Crystal	Case	Method	Remark	Result
anti-aligned van der Waals bilayer of SnS<sub>2</sub> with an AbC bottom layer and a CbA top layer	under a vertical pressure of 8 GPa, sites lettered from the bottom, anions in capitals	HSE06-D3(BJ) on r2SCAN+rVV10 geometries	not checked against measurements; sensitive to the layer spacing, which this method didn't relax	total energy (enthalpy) minus that of the AbC AcB stacking 527.29 meV per unit cell
an antiparallel bilayer of PtS2 in AbC CbA stacking	under a vertical pressure of 1 GPa, sites lettered from the bottom, anions in capitals	rev-vdW-DF2	not checked against measurements; sensitive to the choice of valence shells	total energy (enthalpy) minus that of the AbC AcB stacking 164.40 meV per unit cell; vdW gap d<sub>vdW</sub> (atomic plane to atomic plane) 3.487 Å
an antiparallel bilayer of SnSe2 midway between AbC AcB and AbC BaC stacking	under a vertical pressure of 4 GPa, sites lettered from the bottom, anions in capitals	LDA	not checked against measurements	total energy (enthalpy) minus that of the AbC AcB stacking 74.69 meV per unit cell; vdW gap d<sub>vdW</sub> (atomic plane to atomic plane) 2.461 Å
bilayer HfS<sub>2</sub> (antiparallel, midway between AbC AcB and AbC BaC)	under a vertical pressure of 1 GPa, sites lettered from the bottom, anions in capitals	optB86b-vdW	not checked against measurements; sensitive to the choice of valence shells	total energy (enthalpy) minus that of the AbC AcB stacking 17.14 meV per unit cell; vdW gap d<sub>vdW</sub> (atomic plane to atomic plane) 2.976 Å
anti-aligned van der Waals bilayer of PtSe<sub>2</sub> with an AbC bottom layer and a CbA top layer	under a vertical pressure of 8 GPa, sites lettered from the bottom, anions in capitals	rev-vdW-DF2	not checked against measurements; sensitive to the choice of valence shells	total energy (enthalpy) minus that of the AbC AcB stacking 625.62 meV per unit cell; vdW gap d<sub>vdW</sub> (atomic plane to atomic plane) 3.108 Å
an antiparallel bilayer of ZrSe2 with its upper layer shifted 1/6 of the cell's long diagonal from AbC CbA stacking	under a vertical pressure of 8 GPa, sites lettered from the bottom, anions in capitals, AbC AcB is at 1/3	r2SCAN+rVV10	not checked against measurements	total energy (enthalpy) minus that of the AbC AcB stacking 196.70 meV per unit cell; vdW gap d<sub>vdW</sub> (atomic plane to atomic plane) 2.838 Å; electrostatic potential difference (vacuum above minus vacuum below) 30.5 mV
bilayer HfSe<sub>2</sub> (antiparallel, midway between AbC AcB and AbC BaC)	under a vertical pressure of 1 GPa, sites lettered from the bottom, anions in capitals	r2SCAN+rVV10	not checked against measurements	total energy (enthalpy) minus that of the AbC AcB stacking 19.22 meV per unit cell; vdW gap d<sub>vdW</sub> (atomic plane to atomic plane) 3.137 Å